Calculated properties

| crystal | space group | system | method | remark | result |
|---|---|---|---|---|---|
| Na2SrBe2F8 | No. 166 | - | optPBE-vdW | doubtful: it includes the strain energy of another functional's geometry | heat of formation -3.48 eV/atom |
| Ni4Cu5Sn3 | No. 156 | +0.5% (11-20) biaxial strain | DFT (PBEsol) | - | electronic density of states near the Fermi level (within about 0.4 eV) 0.469 states/eV per atom; strain energy per atom 0.478 meV atom⁻¹; ⟨σ_∥⟩ (tension positive) 1.168 GPa |